At the PET-OMat-S (machine-learned potential) level, Ba2NiF6 (P-3m1, no. 164) shows an average volume per atom of 15.0 Å3/atom.
According to PBEsol, SrPbAl2O6 (Fm-3m, no. 225) has an average volume per atom of 10.7 Å3/atom.
At the r2SCAN level, BaSr3SeTe3 (Amm2, no. 38) shows a mass density of 4.765 g/cm³, an average nearest-neighbour interatomic distance of 3.290 Å, an a-axis length of 4.724 Å, a b-axis length of 13.43 Å, a lattice constant c of 9.467 Å and an average bond length from Ba to its 6 closest atoms of 3.407 Å.
According to r²SCAN+SOC, Zn-site Cu (CuZn) (site 1 of 6) in Mg2Zn6S7Se (Cm, no. 8) (1 in every 12 substituted) has an energy of substitution of 1.96 eV.
At the HSE06 level, Sr3Ga2P4 (C2/c, no. 15) shows an average volume per atom of 24.9 Å3/atom.
At the r2SCAN level, LaYNi7 (R3m, no. 160) shows a magnetic moment per atom of 0.18 μB/atom.
According to HSE06, Pb2CdSnSe4 (P2/m, no. 10) has a computed gap between the highest occupied and lowest unoccupied levels of 0.000 eV.
According to r2SCAN, Sc3WHf3N8 (R-3m, no. 166) has an a-axis length of 6.301 Å, a lattice constant c of 15.53 Å, a mass density of 9.013 g/cm³, an average nearest-neighbour interatomic distance of 2.166 Å and an average bond length from Sc to its 6 closest atoms of 2.258 Å.
According to MS-PBEl, Cd2Sn2AsP3 (Fmm2, no. 42) has an excess enthalpy over a mechanical mixture of P-4m2 CdSnAs2 and P-4m2 CdSnP2 of 2.745 meV/atom.
At the BLYP level, a (010)-oriented film of CoPt3Ni3 (around 7 Å in thickness, indices relative to the ordered structure's axes, outermost Pt exchanged for Au) shows a mean density of states in a window of roughly ±0.2 eV centred on EF of 1.327 states/eV per atom, a spin polarization near EF of -66.19 % and a maximum spin magnetic moment on a single atom of 1.897 μ_B.
According to HSE06, a neutral missing S atom (VS) (site 3 of 4) in a sheet of Hf2ZrS4Se2 (periodic cell with 27 atoms) has a computed largest gap near EF of 1.453 eV and a maximum spin magnetic moment on a single atom of 0.222 μ_B.
At the WC level, V2MoO6 (P42/mnm) (remark: doubtful: it includes the strain energy of another functional's geometry) shows a formation energy per atom of -2.37 eV atom⁻¹.
At the LDA level, a (001) slab of Au3Ag4In2 (C2/m, no. 12) (thickness t = 8.2 Å) (remark: doubtful: it includes the strain energy of another functional's geometry) shows a γ_surf of 1.51 J/m².
According to MACE-MPA-0 (machine-learned potential), Cs4LiNi5S8 (Cm) (far pair) has an E(pair) − E(isolated defects) of -0.046 eV.
According to PBEsol, a (100) slab of Mo2Rh2Pt5 (C2/m, no. 12) (thickness t = 16.5 Å) has a mean density of states in a window of roughly ±0.2 eV centred on EF of 0.938 states/eV per atom.
At the PBEsol level, a (100) slab of PdCu3 (I4/mmm, no. 139) (thickness t = 5.5 Å) shows a mean density of states in a window of roughly ±0.2 eV centred on EF of 0.294 states/eV per atom.